First-principles data

r²SCAN shifted to the HSE06 gap + spin-orbit coupling run on BiGeF₇ in P2₁, monoclinic finished: refractive index at long wavelengths = 1.61, electronic permittivity = 2.58, refractive index at 589 nm = 1.63, birefringence at long wavelengths = 0.021, birefringence at 589 nm = 0.022, Abbe number = 40
r²SCAN+rVV10 shifted to the HSE06 gap run on Na2LiPuI6 in R3 finished: refractive index at long wavelengths = 1.89, electronic permittivity = 3.57, refractive index at 589 nm = 1.94, birefringence at long wavelengths = 0.015, birefringence at 589 nm = 0.018, Abbe number = 24
r²SCAN+rVV10 shifted to the HSE06 gap run on KSbS3 in P21 finished: refractive index at long wavelengths = 2.38, electronic permittivity = 5.64, refractive index at 589 nm = 2.62, birefringence at long wavelengths = 0.260, birefringence at 589 nm = 0.434, onset of direct absorption at 1 per μm = 2.58 eV
r²SCAN shifted to the HSE06 gap run on Ti₅La₄O₂S₁₂ in Amm2, orthorhombic finished: refractive index at long wavelengths = 3.07, electronic permittivity = 9.43, refractive index at 589 nm = 2.71, birefringence at long wavelengths = 0.208, birefringence at 589 nm = 0.150, onset of direct absorption at 1 per μm = 1.21 eV
r²SCAN shifted to the HSE06 gap run on ZnSiO3 in Pbca finished: refractive index at long wavelengths = 1.69, electronic permittivity = 2.87, refractive index at 589 nm = 1.71, birefringence at long wavelengths = 0.025, birefringence at 589 nm = 0.026, Abbe number = 67 [lab value: ZnSiO3 (amorphous): refractive index = 1.65 (at 589 nm)]
r²SCAN shifted to the HSE06 gap run on OsAgF₆ in R-3, rhombohedral finished: refractive index at long wavelengths = 1.75, electronic permittivity = 3.05, refractive index at 589 nm = 1.83, birefringence at long wavelengths = 0.053, birefringence at 589 nm = 0.077, Abbe number = 7.9
r²SCAN shifted to the HSE06 gap run on Cs2LiCu3F12 in R-3m finished: refractive index at long wavelengths = 1.75, electronic permittivity = 3.05, refractive index at 589 nm = 1.85, birefringence at long wavelengths = 0.066, birefringence at 589 nm = 0.126, Abbe number = 7.2
r²SCAN+U shifted to the HSE06 gap run on CuFe5(PO4)6 in R3 finished: refractive index at long wavelengths = 1.99, electronic permittivity = 3.97, refractive index at 589 nm = 2.54, birefringence at long wavelengths = 0.022, birefringence at 589 nm = 0.114, onset of direct absorption at 1 per μm = 2.14 eV